Computed values

Q: What does r2SCAN+U give for CsCrF4 (P-62m, no. 189)?
A: The μ₀M (noncollinearity allowed) is 0.00 T and the energy of the FM state above the lowest magnetic order (collinear or noncollinear) is 18 meV per magnetic atom.

Q: What does r2SCAN+U give for Mn3WO6 (R3, no. 146)?
A: The μ₀M (noncollinearity allowed) is 0.00 T and the net magnetic moment per magnetic atom with unconstrained spin directions is 0.00 μ_B.

Q: What does r2SCAN give for YMnGa (P-62m, no. 189)?
A: The μ₀M (noncollinearity allowed) is 0.00 T and the energy of the FM state above the lowest magnetic order (collinear or noncollinear) is 213 meV per magnetic atom.

Task: estimate the r2SCAN result for CdMn3S4 (Pmn21, no. 31).
Answer: μ₀M (noncollinearity allowed) 0.00 T and net magnetic moment per magnetic atom with unconstrained spin directions 0.00 μ_B

Task: estimate the LDA result for Ca2Mn5Al3 (I4/mmm, no. 139).
Answer: μ₀M (noncollinearity allowed) 0.32 T and energy of the FM state above the lowest magnetic order (collinear or noncollinear) 100 meV per magnetic atom

Q: What does r2SCAN give for TlMnRhSe3 (R3m, no. 160)?
A: The μ₀M (noncollinearity allowed) is 0.00 T and the net magnetic moment per magnetic atom with unconstrained spin directions is 0.00 μ_B.

Task: estimate the r2SCAN result for CsFe(CO3)2 (R-3, no. 148).
Answer: μ₀M (noncollinearity allowed) 0.00 T and energy of the FM state above the lowest magnetic order (collinear or noncollinear) 35 meV per magnetic atom